{"formula": "Ta8Pt", "sg": "Fmmm", "xc": "PBEsol", "density of states within about 0.4 eV of the Fermi level [states/eV per atom]": 0.876}